First-principles data

Task: estimate the EV93 result for intermetallic MnNiZn4Cd2 [P4/mmm, No. 123].
Answer: electronic DOS in a window of about ±0.2 eV centered on the Fermi energy 0.383 states/eV per atom, degree of spin polarisation around EF -14.40 % and highest spin magnetic moment among all atomic sites 3.339 μ_B

Task: estimate the OFR2 result for intermetallic CoPt2Cu2 [P-3m1, No. 164] (+1.2% [0001] uniaxial strain).
Answer: electronic DOS in a window of about ±0.2 eV centered on the Fermi energy 0.757 states/eV per atom, degree of spin polarisation around EF -52.43 % and highest spin magnetic moment among all atomic sites 1.913 μ_B